Simulation summary

## Ni substituting for Ru at the Σ7 (321)[-111] symmetric tilt grain boundary in CsCl-type RuAl, 3.0 solute atoms per nm²
DFT-r2SCAN results
shortest nickel-aluminum distance: 2.39 Å
shortest nickel-ruthenium distance: 2.74 Å
q_Bader(Ni solute): -1.68 e
GB expansion along the plane normal, referenced to the clean GB: -0.12 Å